DFT results

## Li2TaSbO6 in R3, neutral Li vacancy (site 1 of 2), 40-atom cell, from the pure elements
DFT-PBEsol results
E_f: 5.2 eV

## monoclinic MgCd2TeS2 in #9
DFT-r2SCAN results
conduction-band effective mass: 0.18 m₀

## ZrO2, (100) film, about 9 Å thick
BLYP results
ionization potential (IP): 4.9 eV

## monoclinic ordered Sc0.5Ga0.5N in #12
DFT-r2SCAN results
calculated E_gap: 1.6 eV

## tetragonal CsTlClI in #99, neutral iodine vacancy (VI), 32-atom supercell
DFT-r2SCAN results
remark: doubtful
total spin moment ms of the cell: 0.500 μ_B
max. atomic spin moment ms: 0.022 μ_B

## monoclinic Zr4Nb2SiCN4 in #8
DFT-r2SCAN results
DOS near EF (about ±0.4 eV): 0.422 states/eV per atom

## hexagonal NaPt3B in #191, neutral boron self-interstitial (B_{i}), relative to the pure elements, supercell of 30 atoms
DFT-PBEsol results
E_f: -0.1 eV

## rhombohedral CdZnSeTe in #160, (11-20) face, 8.8 Å thick film
HSE06@PBE results
calculated minimum direct band gap: 2.193 eV